compound  symmetry  method  result
VNiIr  Cm  r2SCAN  atomic volume 13 Å^3/atom
YAlGe2  I4/mmm  r2SCAN  enthalpy of formation -0.5 eV atom⁻¹
Cs3Mn3V4O16  P-1  r²SCAN+U  magnetization M 0.5 Bohr magnetons per atom
Ag2Au8Ga  C2/m  r2SCAN  occupation n_4d per Ag atom 9.9; centroid of the occupied Ag 4d PDOS (EF = 0) -4.54 eV; occupation n_5d per Au atom 9.7; centroid of the occupied Au 5d PDOS (EF = 0) -4.42 eV; occupation n_4s per Ga atom 1.5; centroid of the occupied Ga 4s PDOS (EF = 0) -6.30 eV
CsZnNpSe3  Cmcm  r²SCAN+rVV10  hull distance 0.0 meV per atom; cohesive energy per atom 4.07 eV atom⁻¹; density 6.00 g/cm^3; formation energy E_f calculated with spin–orbit coupling (SOC) -1.458 eV atom⁻¹
Y2RuZn16  R3m  r2SCAN  incompressibility 99 GPa
Ti3TaPd  C2/m  r2SCAN  ρλ along the worst axis 28.4 ×10⁻¹⁶ Ω m²
Ca5Co2Nb4O18  Pc  r²SCAN+U  hull distance 53 meV per atom; density 4.81 g/cm^3
Sm3NpN4  P2/c  r2SCAN  first-neighbor distance r(Np–N) 2.42 Å; first-neighbor distance r(Sm–N) 2.49 Å
BaMoF7  P2_1/m  r²SCAN+U  me* 8.90 m_e
C14 MgCo2  P63/mmc  r2SCAN  Mg magnetic moment -0.10 μ_B
TaRh5Al4  P4/mmm  r2SCAN  enthalpy of formation -1.1 eV atom⁻¹